NH2- and NH-covered beta-phase Si3N4(0001) (6.0 and 6.0 per nm², respectively), Si atom (in a molecule with no bond to the surface; bonded to 3 O and C) of intact adsorbed (3-aminopropyl)triethoxysilane, at a coverage of 0.67/nm² by HSE06 ΔSCF on r2SCAN+rVV10 geometries (remark: its lab check passed, but had no case like this) => EB(Si 2p3/2) (adsorbate-free surface E_vac = 0, calibrated to one experimental line) 106.31 eV, Si 2p3/2 core-level shift with respect to the substrate line 1.63 eV
hydroxylated monoclinic HfO2(-111), with 2.3 terminal OH and 2.3 bridging OH per nm², Si atom (bonded to 2 C and Cl, and to O of the surface) of intact adsorbed SiMe2Cl2, coverage 0.76 per nm² by HSE06 ΔSCF on r2SCAN+rVV10 geometries (remark: its lab check passed, but had no case like this; partly dissociated, with a bond stretched by over 18%; at best metastable, as a reacted form is lower) => EB(Si 2p3/2) (adsorbate-free surface E_vac = 0, calibrated to one experimental line) 107.29 eV
H-covered Si(100)-p(2×1) with all dimers doubly occupied (one H per dimer Si), surface Si atom (bonded to H and 2 Si, and to O of the adsorbate; 0.1 Å above the adsorbate-free surface's top heavy atom) beside reacted MoOCl4 (split into Cl4Mo (on H) and O (on Si)), at a coverage of 0.85/nm² by r2SCAN ΔSCF on r2SCAN+rVV10 geometries (remark: its lab check passed, but had no case like this; other products may be lower) => EB(Si 2p3/2) (adsorbate-free surface E_vac = 0, calibrated to one experimental line) 105.03 eV, Si 2p3/2 core-level shift with respect to the substrate line 1.18 eV, ΔBE_initial(Si 2p3/2) vs. substrate peak 0.52 eV, final-state component of the Si 2p3/2 CLS (referenced to the substrate line) 0.66 eV
Si0.5Ge0.5(100)-p(2×2) (clean, asymmetric-dimer model), surface Si atom (bonded to Si and 2 Ge, and to C of the adsorbate; 0.5 Å below the adsorbate-free surface's top heavy atom) beside reacted Pt(MeCp)Me3 (split into C8H13Pt (on Ge and Si) and CH3 (on Si)), at a coverage of 0.82/nm² by HSE06 ΔSCF on r2SCAN+rVV10 geometries (remark: its lab check passed, but had no case like this; one random arrangement of the alloy; other products may be lower) => EB(Si 2p3/2) (adsorbate-free surface E_vac = 0, calibrated to one experimental line) 104.24 eV, Si 2p3/2 core-level shift with respect to the substrate line 0.01 eV